Calculated properties

Formula, Symmetry, Case, Functional, Result
V₃Nb₂HfN₆, "P3m1, trigonal", -1% uniaxial strain along [11-20], BLYP, DOS within ~0.4 eV of EF 0.383 states/eV per atom
SnGe₂SiO₈, "Pm, monoclinic", "-4.5% uniaxial strain along [010], other dimensions held", MACE-MPA-0 (machine-learned potential), "energy difference ΔE with respect to the unstrained lattice 30.67 meV per atom; σ (uniaxial, tension positive) -23.05 GPa"